First-principles data

K2NaTlO3 [P21/c, #14] by r2SCAN meta-GGA → minimum Tl–O interatomic distance 2.10 Å, minimum Na–O interatomic distance 2.22 Å, minimum K–O interatomic distance 2.66 Å
Bi9Si6O26 [P1, #1] by r2SCAN meta-GGA → minimum Si–O interatomic distance 1.60 Å, minimum Bi–O interatomic distance 2.12 Å
CuGaZrTe3 [P21/m] by r2SCAN+rVV10 → minimum Cu–Te interatomic distance 2.60 Å, minimum Zr–Te interatomic distance 2.82 Å, minimum Ga–Te interatomic distance 3.12 Å
Ti4Ta2C3S3 [C2/c] by r2SCAN meta-GGA → minimum Ti–C interatomic distance 2.14 Å, minimum Ta–C interatomic distance 2.15 Å, minimum Ti–S interatomic distance 2.52 Å
Ra3VO5 [I4/mcm, #140] by r2SCAN+U → minimum V–O interatomic distance 1.79 Å, minimum Ra–O interatomic distance 2.75 Å
ZnReF6 [R-3, #148] by r2SCAN meta-GGA → minimum Re–F interatomic distance 1.96 Å, minimum Zn–F interatomic distance 2.02 Å
Ba4Cd3Tl [I4/mmm, #139] by r2SCAN meta-GGA → minimum Ba–Cd interatomic distance 3.67 Å, minimum Ba–Tl interatomic distance 3.67 Å
Hf2CoIn [C2/m, #12] by r2SCAN meta-GGA → minimum Hf–Co interatomic distance 2.50 Å, minimum Co–In interatomic distance 2.71 Å